With MACE-MPA-0 (machine-learned potential), we obtain for orthorhombic ordered SnS1.5Te0.5 [Ima2, no. 46] an average volume per atom of 26.6 Å3/atom.

With PBEsol, we obtain for MgCdGe [I-4m2] an electronic DOS in a window of about ±0.2 eV centered on the Fermi energy of 0.461 states/eV per atom and a ⟨vF⟩ of 8.651 10⁵ m/s.